First-principles data

Formula, Space group, System, Method, "H–As bond length at the defect (64-site supercell, single k-point) [Å]"
zinc-blende CdTe, F-43m, "H-As pair (H(i)–As(Te)), charge state 0, C_3v symmetry", PBEsol at r2SCAN's lattice, 1.559